DFT results

According to r2SCAN+rVV10, DyNiSb(110) [F-43m] on BaAu2P4(001) [Fddd] has a work of separation of 1.90 J/m² and an interface dipole of -1.38 eV.